{"formula": "Cu2GaScO4", "sg": "P-3m1, #164", "xc": "PBE+U", "harmonic mean of the directional hole effective masses [m0]": 2.324}